DFT (PBE) predicts that calcite-type vanadium(III) borate in R-3c ((0001)-plane biaxial strain: -1.2%) has a density of states within about 0.2 eV of the Fermi level of 0.382 states/eV per atom, a spin polarisation near the Fermi level of 100 % and a largest spin moment on one atom of 1.902 μB.

DFT (PBEsol) gives LuNbTe2 in P-3m1 a density of states within about 0.2 eV of the Fermi level of 0.460 states/eV per atom and a mean Fermi velocity of 3.061 10⁵ m/s.

DFT (PBEsol) gives NbZrTaS6 in P3m1 a density of states within about 0.2 eV of the Fermi level of 0.301 states/eV per atom.

DFT-LDA predicts that Mn3Ru3In2C2 in P4mm (applied [001]–[110] shear of +3.6%) has a density of states within about 0.2 eV of the Fermi level of 0.785 states/eV per atom, a spin polarisation near the Fermi level of -11.39 % and a largest spin moment on one atom of 2.177 μB.

DFT (r2SCAN) predicts that Si2C3 in R3m (at 6 GPa) has a density of states within about 0.2 eV of the Fermi level of 0.051 states/eV per atom.

WC predicts that β-tin-type InSb in I-4m2 (+1% biaxial strain in the (001) plane) has a density of states within about 0.2 eV of the Fermi level of 0.424 states/eV per atom and a mean Fermi velocity of 11.76 10⁵ m/s.

DFT (r2SCAN) predicts that PdPb2 in I4/mcm ((001)-plane biaxial strain: +4.5%) has a density of states within about 0.2 eV of the Fermi level of 0.541 states/eV per atom, an energy relative to the unstrained cell of 31.35 meV/atom and a mean in-plane stress, positive in tension of 4.342 GPa.

DFT (r2SCAN) gives PbBi2RuO6 in Pmm2 (at 8 GPa) a density of states within about 0.2 eV of the Fermi level of 0.280 states/eV per atom.

DFT (PBEsol) gives ZrVN2 in R-3m a density of states within about 0.2 eV of the Fermi level of 0.479 states/eV per atom and a mean Fermi velocity of 4.555 10⁵ m/s.

optB86b-vdW gives Ir2PtPdSi4 in Pm ((001)-plane biaxial strain: +0.8%) a density of states within about 0.2 eV of the Fermi level of 0.170 states/eV per atom.

DFT (PBE) gives L12 Pt3Ni in Pm-3m (remark: not the ground state) a density of states within about 0.2 eV of the Fermi level of 1.651 states/eV per atom, a spin polarisation near the Fermi level of -44.30 % and a largest spin moment on one atom of 0.767 μB.

revPBE gives Hf2AlN3 in Immm (at 12 GPa) a density of states within about 0.2 eV of the Fermi level of 0.223 states/eV per atom.